DFT results

[r2SCAN+rVV10] 180° domain wall on (010) in polar orthorhombic (Pca21) HfO2, model with retained tetragonal pattern and half-cell polar-layer offset, -1% biaxial strain perpendicular to the polarization axis: d_mean(Hf) inside a domain = 2.134 Å, d_mean(Hf) at the domain wall = 2.168 Å, ⟨d(Hf)⟩, saddle point of wall motion = 2.124 Å